Calculated properties

* rock-salt MgO with 5 Be for Mg in 16 formula units, lowest arrangement found, stress-free, space group P1, pseudocubic axes a ≤ b ≤ c, single domain at 0 K and fixed strain: LDA (remark: the same calculation in r2SCAN+rVV10 missed its lab check; the rock-salt cell is probably only metastable; r2SCAN+rVV10 misses the rise in permittivity seen in real (Be,Mg)O films) lowest principal static permittivity 8.34, middle principal static permittivity 8.58, highest principal static permittivity 12.3
* TiO<sub>2</sub> with a rutile-type crystal structure, (110) film at +1% biaxial strain, space group Imma, the ideal rutile cell's axes a ≤ b, single domain at 0 K and fixed strain: LDA (remark: the same calculation in r2SCAN+rVV10 missed its lab check; undoped rutile TiO2 comes out much too soft) lowest principal static permittivity 144, middle principal static permittivity 217, highest principal static permittivity 680
* Ruddlesden-Popper phase Ba<sub>3</sub>Ti<sub>2</sub>O<sub>7</sub>, (001) film at 0% biaxial strain, space group Fmm2, the ideal Ruddlesden-Popper cell's axes a ≤ b, single domain at 0 K and fixed strain: LDA (remark: the same calculation in r2SCAN+rVV10 missed its lab check; functionals disagree on how polar it is; the cell is polar, so this may be a frozen ferroelectric's response) lowest principal static permittivity 27.4, middle principal static permittivity 196, highest principal static permittivity 314
* anatase TiO2 with 1 Mg for Ti and 1 O vacancy in 8 formula units, lowest arrangement found, stress-free, space group Cm, the ideal anatase cell's axes a ≤ b, single domain at 0 K and fixed strain: r2SCAN+rVV10 with PBEsol's Born charges and ε∞ (remark: this method missed its lab check; the anatase cell is probably only metastable; the cell is polar, so this may be a frozen ferroelectric's response) lowest principal static permittivity 19.4, middle principal static permittivity 38.5, highest principal static permittivity 65.2